Simulation summary

## Pd₃Co₄, (100)-cut slab, slab thickness ca. 10 Å, Miller indices {211} referred to the underlying cubic lattice
r2SCAN+rVV10 results
mean density of states in a window of roughly ±0.2 eV centred on EF: 0.819 states/eV per atom
spin polarisation of the electronic states near the Fermi level: -68.88 %
largest on-site spin moment: 2.150 μB

## PtMg₂Li(110) surface [No. 225], 6.8 Å slab
DFT-PBEsol results
mean density of states in a window of roughly ±0.2 eV centred on EF: 0.449 states/eV per atom

## ZrTaCN [No. 123]
DFT-PBE results
mean density of states in a window of roughly ±0.2 eV centred on EF: 0.321 states/eV per atom
average vF: 8.887 10⁵ m/s

## ferrous chloride [No. 166]
rev-vdW-DF2 results
mean density of states in a window of roughly ±0.2 eV centred on EF: 0.806 states/eV per atom
average vF: 1.495 10⁵ m/s
spin polarisation of the electronic states near the Fermi level: -100 %
largest on-site spin moment: 3.498 μB
measured: ordered moment 4.4 μB (hexagonal, for Fe, neutron diffraction)

## LaSbTe(001) surface [No. 129], 9.4 Å slab
DFT-PBEsol results
remark: doubtful
mean density of states in a window of roughly ±0.2 eV centred on EF: 0.148 states/eV per atom

## Ag, (0001) film, about 7 Å thick, with Au for the outermost Ag
RPBE results
mean density of states in a window of roughly ±0.2 eV centred on EF: 0.308 states/eV per atom

## hafnium digermanide, (001)-cut slab, thickness ≈ 9 Å, Zr substituted for the outermost Hf
DFT-PBE results
mean density of states in a window of roughly ±0.2 eV centred on EF: 0.324 states/eV per atom

## L12 PtCu₃(111) surface, 4.3 Å slab
RPBE results
remark: doubtful
mean density of states in a window of roughly ±0.2 eV centred on EF: 0.454 states/eV per atom

## ZrHf₂Se₄Te₂ [No. 12]
vdW-DF-cx results
mean density of states in a window of roughly ±0.2 eV centred on EF: 0.162 states/eV per atom

## WC-type NbN [P-6m2], (11-20) surface, 5.9 Å film
DFT (LDA) results
mean density of states in a window of roughly ±0.2 eV centred on EF: 0.628 states/eV per atom

## CuCo(112̄0) surface [No. 187], 7.4 Å slab
DFT-PBE results
mean density of states in a window of roughly ±0.2 eV centred on EF: 1.043 states/eV per atom
spin polarisation of the electronic states near the Fermi level: -73.85 %
largest on-site spin moment: 1.856 μB

## PtIrSi₂, (100)-cut slab, thickness t ≈ 7 Å (ordered-cell indices), Ni substitution at the outermost Ir sites
DFT-r2SCAN results
mean density of states in a window of roughly ±0.2 eV centred on EF: 0.357 states/eV per atom